titanium niobium carbide (Ti₇NbC₄) (space group R3m), ε_biax = -1.2% in the (101̄0) plane by GFN1-xTB (tight binding) => average volume per atom 11.8 Å³ per atom